Simulation summary

r2SCAN gives oxygen vacancy near the SiO2/Si(110) interface (5.5 Å into the amorphous SiO2 from interface 2, at a site bonded to 2 Si) (remark: one site in one model; shallow levels aren't counted) a stable charge state throughout the Si band gap of 0.00 e.